Calculated properties

When a nanosheet of GeSb2Se2Te2 (space group #160) (1 layer thick) is calculated with rev-vdW-DF2, the mean electron effective mass is 0.10 m_e.

We ran optB88-vdW on oxygen-site nitrogen (N_O) in tausonite (O3SrTi) (1 of 24 replaced) and found that its theoretical widest gap near the Fermi level is 1.254 eV and its theoretical gap between filled and empty levels is 0.000 eV. Experiment gives undoped O3SrTi (Pm-3m) a band gap of 3.2 eV (bulk).

When a (10-10)-oriented NTa surface (space group #194) (5.0 Å slab) is calculated with PBEsol, the density of states within about 0.2 eV of the Fermi level is 0.541 states/eV per atom.

When GeO4Sn (space group #3) is calculated with r2SCAN, the mean distance from Ge to its 4 nearest neighbours is 1.749 Å.

We ran PBEsol on the (110) surface of rock-salt LuS (space group Fm-3m) (5.6 Å film) and found that its mean distance to the nearest neighbour is 2.606 Å, its distance between the film's outermost nuclei is 3.865 Å and its shortest distance between two atoms is 2.554 Å.

We ran PET-MAD-S 1.6 (machine-learned potential) on Ge2Si2TiZr (space group #5) and found that its lowest optical phonon at the zone centre (negative if imaginary) is 101.2 cm⁻¹.

We ran PBE+D3 on a nanosheet of AsBi4ClTe4 (space group #12) (1 layer thick) (remark: doubtful: it includes the strain energy of another functional's geometry) and found that its formation energy is -0.19 eV/atom.

We ran SCAN on a neutral Ge vacancy (site 3 of 3) in Si2CGe (space group P3m1) (36-atom cell) and found that its density of states within about 0.4 eV of the Fermi level is 0.157 states/eV per atom.